Computed values

HSE06 on r2SCAN geometries predicts that an O atom (bonded to 3 Ga; 2.69 Å from the defect) at an O vacancy holding one H (charge -1; as H on metal; the missing O was bonded to 3 Ga; nearest metals Ga at 1.3 Å, Ga at 1.8 Å, Ga at 2.5 Å, Ga at 3.0 Å and Ga at 3.1 Å) in non-crystalline Ga₂O₃ (remark: such values missed their lab check; a learned potential made the glass; metals trap two of the electrons, and in HSE06 such forms are almost never as stable as charge +1) has a quadrupole coupling C_Q of ¹⁷O of 6.19 MHz.